Calculated properties

| compound | case | method | remark | result |
|---|---|---|---|---|
| CCCHCHCO on Ir(100) | - | RPBE//rev-vdW-DF2 | the same calculation in rev-vdW-DF2 missed its lab check | formation energy w.r.t. CH4(g) + H2O(g) + H2(g) 6.84 eV |
| Pt(CH3)3Cp adsorbed on Pt(111) | - | rev-vdW-DF2 | this method missed its lab check | formation energy (against Pt(CH3)3Cp(g)) -1.28 eV; energy of formation from Pt(s), CH4(g) and H2(g) 8.06 eV |
| interstitial oxygen in amorphous indium gallium oxide (In:Ga = 1:5) | site whose q = 0 relaxed structure is a peroxide, Ga–O distances 2.00 and 2.09 Å to one O and 1.87 and 1.99 Å to its partner, n-type limit with E_F at the CBM, ½O2 reservoir | DD-PBE0 | a learned potential made the glass; not checked against measurements, and a related check on crystals missed; one site in one model; includes a lasting rearrangement of the glass | formation energy at charge 0 1.13 eV |
| adsorbed cyclo[CCHCHCHCH] on θ-phase CuAl2(101) with Al/Cu termination | - | RPBE//rev-vdW-DF2 | the same calculation in rev-vdW-DF2 missed its lab check | formation energy with CH4(g) and H2(g) as reference states 7.06 eV |
| NH2* on CsCl-structured RuSi(110), Ru/Si-terminated, precovered with 14.4 Si nm⁻² | slab cell with a surface area of 0.97 nm² | rev-vdW-DF2 | this method missed its lab check on clean surfaces; the surface itself rearranges | formation energy with NH3(g) and H2(g) as reference states -0.59 eV; weakening of adsorption relative to the clean surface (positive if weaker) -0.28 eV |
| interstitial O near the HfO2/Si(001) interface | 0.6 Å into the Si from interface 1, the upper (001) face of Si against HfO2, bonded to 2 Si at charge 0, bonded to 1 Hf + 1 Si at charge -2, Fermi level at the VBM of Si, against O2 molecules | r²SCAN | one site in one model; its depth differs with its charge; not checked against measurements | formation energy of the defect with charge q = -2 -0.67 eV |
| C2H5 adsorbed on CO-precovered Ru(0001) with 9.8 CO per nm² | slab cell with a surface area of 1.02 nm² | optB88-vdW//rev-vdW-DF2 | the same calculation in rev-vdW-DF2 missed its lab check on clean surfaces | formation energy with CH4(g) and H2(g) as reference states 1.01 eV; weakening of adsorption relative to the clean surface (positive if weaker) 0.19 eV |
| fluorine substituting for oxygen in amorphous indium zinc oxide with In:Zn = 1:2 | site-averaged, Fermi level at the conduction band minimum (n-type limit), ½F2 and ½O2 references | HISS | a learned potential made the glass; not checked against measurements; some sites trap no further electrons | formation energy at charge +1 -1.09 eV |